Computed values

At the PBEsol level, the band of the rock of CH3 bonded to C (mixed with the wag of CH2 bonded to C and Si; one mode per cell) at the reacting site after the step O-H* + Si(nPr)(OMe)3 → O-Si(nPr)(OMe)2* + MeOH on α-cristobalite SiO2(101) surface with 4.9 single silanol groups per nm² (cell covering 1.6 square nanometres) (remark: not checked against measurements; the product may have lower forms) shows an infrared band strength per cell for out-of-plane polarisation of 0.4 km/mol. At the r²SCAN+rVV10 level, the band of the symmetric Si-H stretch of SiH2 bonded to Cl and Si (one mode per cell) at the reacting site after the step SiH2Cl2(g) → SiH2Cl* + Cl* (at the two atoms of one dimer (bare Si and bare Si)) on otherwise H-covered Si(001)-2×1 (2.4 nm² cell) (remark: not checked against measurements; this method's intensities are noisy on Si and Ge, and weak ones by twofold or more; the product may have lower forms) shows an infrared band strength per cell for out-of-plane polarisation of 4.0 km/mol.